| Crystal | Space group | System | Theory | Electron work function [eV] |
|---|---|---|---|---|
| Ra2YMoO6(110) slab | Fm-3m, cubic | 8.9 Å thin film | HSE06 | 2.78 |
| AgSn4Se5(110) slab | I4/m, tetragonal | 13.0 Å thin film | r2SCAN+D3(BJ)+SOC | 4.64 |